First-principles data

crystal	case	method	remark	infrared intensity gained (per cell, as that of one line of the same height) [km/mol]
clean β-Si3N4(0001) surface	gain peak (mostly the antisymmetric C-H stretch of CH3 bonded to N; the lower in wavenumber of 2 such) in the infrared difference spectrum (after less before, reacting groups only, field normal to the surface, 20 cm-1 line width) of the step SiMe3(NMe2) → SiMe3* + NMe2*, cell area 1.5 nm²	r2SCAN+rVV10	not checked against measurements; the product may have lower forms	6.0
(101) surface of α-cristobalite SiO2 with 4.9 Q³ silanols/nm²	gain peak (mostly the symmetric C-H stretch of CH2 bonded to C and Mo) in the infrared difference spectrum (after less before, reacting groups only, field normal to the surface, 20 cm-1 line width) of the step O-MoCl4* + AlEt3 → O-MoEtCl3* + AlEt2Cl (earlier: MoCl5 binds at O-H and loses Cl as HCl), cell area 1.6 nm²	r2SCAN+rVV10	not checked against measurements; the product may have lower forms	2.2